Computed values

r²SCAN gives trigonal NaTl3(SeO3)2 [P-3m1] an electron eff. mass (ab plane) of 1.5 m₀ and an electron effective mass along the c axis of 0.85 m₀.
r²SCAN predicts that Sr3ZnSb2O9 [P-3m1] has an electron eff. mass (ab plane) of 0.24 m₀ and an electron effective mass along the c axis of 0.26 m₀.
r2SCAN+U gives monoclinic cesium sodium nickel fluoride (Cs2NaNiF6) [C2/m] an electron effective mass along a of 8.0 m₀ and an electron mass parallel to the b-axis of 9.8 m₀.
r2SCAN+rVV10 predicts that K2ScP2S7 [P-1] has an effective mass mn* for electrons 5° away from [101] of 1.0 m₀, an effective mass mn* for electrons 29° away from [11−1] of 2.9 m₀ and an effective mass of electrons (7° from the normal to the a–c plane) of 17 m₀.
r2SCAN+rVV10 predicts that tetragonal barium telluride (BaTe3) [P-421m] has an electron eff. mass (ab plane) of 0.44 m₀ and an electron effective mass along the c axis of 1.2 m₀.
r²SCAN predicts that monoclinic thallium silver fluoride (TlAg5F6) [C2/m] has an effective mass mn* for electrons 14° away from [10−1] of 0.46 m₀, an electron mass parallel to the b-axis of 0.51 m₀ and an effective mass mn* for electrons 19° away from [101] of 0.64 m₀.
r²SCAN gives K2Cd(SeO3)2 [R-3m] an electron eff. mass (ab plane) of 0.62 m₀ and an electron effective mass along the c axis of 1.4 m₀.
r2SCAN+rVV10 gives CaGe2Br6 [C2/m] an electron mass parallel to the b-axis of 0.27 m₀, an effective mass mn* for electrons 5° away from [101] of 0.78 m₀ and an effective mass mn* for electrons 19° away from [10−1] of 2.2 m₀.
r2SCAN+rVV10 gives orthorhombic cesium lithium vanadium sulfide (Cs2LiVS4) [Fddd] an electron effective mass along a of 1.3 m₀, an electron mass parallel to the b-axis of 2.1 m₀ and an electron effective mass along the c axis of 3.2 m₀.
r²SCAN gives GaTaO4 [Pbcn] an electron mass parallel to the b-axis of 0.63 m₀, an electron effective mass along a of 0.99 m₀ and an electron effective mass along the c axis of 1.2 m₀.
r²SCAN predicts that trigonal rubidium gadolinium vanadium oxide (Rb3GdV2O8) [P-3m1] has an electron eff. mass (ab plane) of 1.2 m₀ and an electron effective mass along the c axis of 3.1 m₀.
r2SCAN+rVV10 gives monoclinic Sr-Al-Bi compound Sr3Al2Bi4 [C2/c] an electron mass parallel to the b-axis of 0.22 m₀, an effective mass mn* for electrons 2° away from the c axis of 0.31 m₀ and an electron effective mass at 2° from the normal to the bc plane of 0.67 m₀.
r²SCAN gives KVO2(SO4)·3H2O [P21] an effective electron mass at 2° to the a direction of 2.3 m₀, an electron mass parallel to the b-axis of 19 m₀ and a me* at 2° from the ab-plane normal of 46 m₀.
r²SCAN predicts that monoclinic potassium lithium rhodium oxide (K3LiRhO4) [C2/c] has an electron mass parallel to the b-axis of 23 m₀.
r2SCAN+rVV10 gives triclinic C30H22Fe2N4O4 [P-1] an effective mass mn* for electrons 2° away from [10−1] of 4.0 m₀ and a conduction-band effective mass at 11° to the b direction of 34 m₀.
r2SCAN+U gives hexagonal zinc nickel oxide (Zn2Ni3O8) [P63mc] an electron eff. mass (ab plane) of 1.2 m₀ and an electron effective mass along the c axis of 1.2 m₀.
r2SCAN+U gives monoclinic CsVHP3O10 [C2/c] an electron mass parallel to the b-axis of 34 m₀ and an electron effective mass along the c axis of 42 m₀.
r2SCAN+U gives triclinic cadmium chromium oxide (Cd2Cr3O8) [P-1] an effective mass mn* for electrons 13° away from [1−10] of 3.4 m₀, an effective mass mn* for electrons 17° away from the c axis of 5.2 m₀ and an effective mass mn* for electrons 17° away from [111] of 6.0 m₀.
r2SCAN+rVV10 predicts that rhombohedral sodium mercury arsenide (Na4HgAs2) [R-3m] has an electron eff. mass (ab plane) of 0.31 m₀ and an electron effective mass along the c axis of 0.15 m₀.
r²SCAN gives IrPTe [Pca21] an electron effective mass along the c axis of 0.53 m₀, an electron effective mass along a of 0.64 m₀ and an electron mass parallel to the b-axis of 0.92 m₀.
r2SCAN+U predicts that Ti3GeO7 [P21/m] has an electron mass parallel to the b-axis of 0.86 m₀, an electron effective mass along a of 4.4 m₀ and an effective mass of electrons along the ab-plane normal of 43 m₀.
r2SCAN+rVV10 predicts that C28H38Br2Cu2N2P2PtS2 [P-1] has an effective electron mass at 2° to the a direction of 1.3 m₀, an effective mass of electrons (5° from the normal to the a–c plane) of 2.8 m₀ and a me* at 7° from the ab-plane normal of 21 m₀.
r²SCAN gives orthorhombic strontium gallium hydride (SrGaH5) [Pnma] an electron mass parallel to the b-axis of 0.50 m₀, an electron effective mass along the c axis of 0.56 m₀ and an electron effective mass along a of 3.7 m₀.
r2SCAN+rVV10 gives monoclinic C18H20N2 [P21/c] an electron effective mass at 4° from the normal to the bc plane of 1.4 m₀, an effective mass mn* for electrons 4° away from the c axis of 9.6 m₀ and an electron mass parallel to the b-axis of 14 m₀.